Computed values

compound	space group	functional	result
Na₅RhO₅	No. 12	r²SCAN	shortest Rh–O distance 1.90 Å; shortest Na–O distance 2.21 Å
AlSCl₇ (trichlorosulfonium tetrachloroaluminate)	No. 7	r²SCAN+rVV10	shortest S–Cl distance 2.01 Å; shortest Al–Cl distance 2.13 Å
Tl₃Mg₂SbTe₆	No. 12	r²SCAN+rVV10	shortest Mg–Te distance 2.96 Å; shortest Sb–Te distance 3.04 Å; shortest Tl–Te distance 3.20 Å
Ce(NH₃)₃Cl₃	No. 2	r²SCAN+rVV10	shortest N–H distance 1.02 Å; shortest H–Cl distance 2.39 Å; shortest Ce–N distance 2.58 Å
CsKPuF₆	No. 163	r²SCAN	shortest Pu–F distance 2.16 Å; shortest K–F distance 2.66 Å; shortest Cs–F distance 3.03 Å
KNaPaBr₆	No. 163	r²SCAN+rVV10	shortest Pa–Br distance 2.81 Å; shortest Na–Br distance 2.93 Å; shortest K–Br distance 3.23 Å
C₅H₅Br₅	No. 14	r²SCAN+rVV10	shortest C–H distance 1.09 Å; shortest C–Br distance 1.94 Å
Ti₁₂CuZn₃	No. 123	r²SCAN	shortest Ti–Cu distance 2.80 Å; nearest-neighbour Ti–Ti distance 2.80 Å; shortest Ti–Zn distance 2.83 Å